| compound | space group | system | method | migration barrier for interstitial Ag along the easiest path [eV] |
|---|---|---|---|---|
| MgHg2Cd2Te5 | No. 119 | ion: Ag, by: interstitial, directions: 1 | r2SCAN+rVV10 (on a learned potential's structures, which DFT didn't relax again where its forces were small, with any size correction from that potential's own relaxations) | 0.05 |
| BaSiO3 | P212121 | ion: Ag, by: interstitial, directions: 1 | r2SCAN (on a learned potential's structures, which DFT didn't relax again where its forces were small, with any size correction from that potential's own relaxations) | 0.67 |